A zinc–cadmium defect pair (ZnGa–CdGa) in gallium nitride (charge -1, spin 1/2, about C1 symmetry, nucleus: Ga with 4 N at 1.92 to 1.95 Å, 1.92 Å from the atom with the most spin) was studied in DD-PBE0 on HSE06 geometries (remark: the isotropic part lacks core polarization), where its ⁶⁹Ga isotropic hyperfine coupling equals -78.2 MHz and its b(⁶⁹Ga) (axial hf term, A∥ = a + 2b) equals -1.88 MHz.